First-principles data

O vacancy with added H near the Al2O3/In-terminated InP(001) interface, 0.1 Å into the amorphous Al2O3 from interface 1, the upper cation-terminated (001) face of InP against Al2O3 by HISS (remark: one site in one model; includes a wider rearrangement of the stack; the same calculation in HSE06 missed its lab check) => (+1/0) charge transition level above the VBM of InP 1.64 eV